Calculated properties

Ag2CaGeS3Se (space group P21) by PBEsol -> mean electron mass 0.49 electron masses
HoSCl (space group Pmmn) by rev-vdW-DF2 -> density 4.917 g/cm³, mean distance to the nearest neighbour 2.671 Å, lattice constant a 4.015 Å, lattice constant b 5.327 Å, lattice constant c 7.340 Å, mean distance from the Cl site to its 2 nearest neighbours 2.653 Å
ordered W0.75Mo0.25O3 (space group I4mm), 6 GPa by MS2 (remark: doubtful) -> mean electron mass 0.24 electron masses
Bi2Sn2Zn (space group I4/mmm) by PET-OMat-S (machine-learned potential) (remark: without LO-TO splitting) -> top optical phonon 168 cm⁻¹
AsBiPt16 (space group C2/m) by PBEsol -> density 20.18 g/cm³, mean distance to the nearest neighbour 2.764 Å, lattice constant a 9.292 Å, lattice constant b 8.428 Å, lattice constant c 7.898 Å, β of the conventional cell 115.0 °
Co6NiPt (space group P4/nmm) by PBEsol -> energy of formation -0.01 eV per atom
Ni4UZn (space group F-43m), (001) biaxial strain, ε = +0.8% by r2SCAN -> density of states within about 0.2 eV of the Fermi level 0.931 states/eV per atom, energy relative to the unstrained cell 1.137 meV/atom, mean in-plane stress, positive in tension 1.861 GPa
PtNi7Si8 (space group Cm) by PBEsol -> volume 12.2 Å³ per atom